Computed values

TaNbMn2Cr2 intermetallic [No. 44] by PET-OMat-S (machine-learned potential) => formation energy -0.15 eV/atom
SrMnAgP (strontium manganese silver phosphide) [No. 129] by PET-OMat-S (machine-learned potential) => formation energy -0.57 eV/atom
RbCaSbCl6 [P312] by HSE06 => formation energy -1.72 eV/atom
CsZnBiBr6 (cesium zinc bismuth bromide) [No. 163] by HSE06 => formation energy -1.18 eV/atom
Ca2IN2 [No. 15] by PBEsol => formation energy -1.12 eV/atom
C8H6CrO4 [No. 2] by rVV10 => formation energy -0.43 eV/atom
Mo3S2Se2 [No. 12] by PBEsol => formation energy -0.61 eV/atom
Mn5Ga2C3 [R-3m] by PBEsol => formation energy -0.16 eV/atom
FrHgCu2S2 [C2/m] by BEEF-vdW => formation energy -0.42 eV/atom
AsC2Mn4Sn [No. 187] by PBEsol (remark: not the ground state) => formation energy -0.09 eV/atom
InFeGaF6 (indium iron gallium fluoride) [No. 5] by rMS-RPBEl (remark: doubtful: it includes the strain energy of another functional's geometry) => formation energy -2.05 eV/atom
CdS4Te2Zn5 [No. 146] by PET-OMat-S (machine-learned potential) => formation energy -0.65 eV/atom
BeAg2GeSe4 [Aem2] by MACE-MPA-0 (machine-learned potential) => formation energy -0.29 eV/atom
Mo2SeTe7W2 [No. 156] by HSE06 (remark: doubtful: it includes the strain energy of another functional's geometry) => formation energy -0.26 eV/atom
V2MoS8 (vanadium molybdenum sulfide) [No. 35] by PBEsol => formation energy -0.36 eV/atom
Pb3SrTa2O9 (lead strontium tantalum oxide) [No. 164] by HSE06 => formation energy -2.21 eV/atom
ZrBi2Sb [Cmc21] by LDA (remark: doubtful: it includes the strain energy of another functional's geometry) => formation energy -0.31 eV/atom
PtCu5Al6 intermetallic [No. 65] by LDA (remark: doubtful: it includes the strain energy of another functional's geometry) => formation energy -0.31 eV/atom
Sc2MnCuGe4 (scandium manganese copper germanide) [No. 38] by PBEsol => formation energy -0.46 eV/atom
La2Rh3Zn [R-3m] by PET-MAD-S 1.6 (machine-learned potential) => formation energy -0.75 eV/atom
MoSeTe [Pm] by LDA (remark: doubtful: it includes the strain energy of another functional's geometry) => formation energy -0.41 eV/atom
Se4Si3 [No. 12] by PET-OMAD-S (machine-learned potential) => formation energy -0.15 eV/atom
AlAuGeSe4 [No. 82] by LDA => formation energy -0.38 eV/atom
Mo3NP [No. 63] by MACE-MPA-0 (machine-learned potential) => formation energy -0.37 eV/atom
BaSrMgS2I2 [Cmcm] by PBEsol => formation energy -1.87 eV/atom
Au6In intermetallic [No. 148] by r2SCAN => formation energy -0.01 eV/atom
LuSc5SiSe3S2 [Cm] by optB88-vdW (remark: doubtful: it includes the strain energy of another functional's geometry) => formation energy -1.78 eV/atom
KCeRu2O6 (potassium cerium ruthenium oxide) [No. 123] by SevenNet-l3i5 (machine-learned potential) => formation energy -1.68 eV/atom
Cd3Mg3S2Se4 [No. 156] by PBEsol => formation energy -0.92 eV/atom
C12H16Cl2AgN4O8 [No. 2] by HSE06+D3(BJ) => formation energy -0.09 eV/atom
NbWRuNi5 intermetallic [No. 25] by PBEsol => formation energy -0.13 eV/atom
MnNi3 intermetallic [No. 139] by r2SCAN => formation energy -0.18 eV/atom